| compound | symmetry | case | method | DOS within ~0.2 eV of EF [states/eV per atom] |
|---|---|---|---|---|
| CaSi2Al2 | P4/nmm | on the lattice of CaGa2Al2 | BEEF-vdW | 0.534 |